crystal, system, theory, remark, Arrhenius activation energy of molecular desorption (250 °C) [eV], log10 of the rate constant of molecular desorption in s⁻¹ (150 °C), log10 of the rate constant of molecular desorption in s⁻¹ (250 °C), log10 of the rate constant of molecular desorption in s⁻¹ (350 °C)
"amorphous SiO2 with a methylated surface, used as a model of SiOCH, having 2.8 Si-CH3 and 1.4 OH per square nanometer", "bis(ethylcyclopentadienyl)ruthenium adsorbed on a full inhibitor layer of benzoic acid (bound by PhCOOH + OH* → C7H5O2* + H2O; 0.7 per nm²), 1.45 nm² periodic slab model", transition-state theory on optB88-vdW//r2SCAN+rVV10, not checked against measurements; one patch of a glass that a learned potential made; the slab may have a lower form; with estimated vibrations, 1.00, 6.4, 8.6, 10.2